Calculated properties

Formula & Symmetry & Functional & Result \\
\hline
tetragonal NaPdPS$_{4}$ & I4/mcm & MACE-MPA-0 (machine-learned potential) & formation energy per atom -0.58 eV/atom \\
monoclinic NbTeS$_{4}$ & C2/m & PBEsol+DMFT & long-time d-shell moment in the paramagnet (maximum over sites) 0.447 μ_B; highest instantaneous on-site magnetic moment of the d electrons 1.726 μ_B; QP mass enhancement 1.347 \\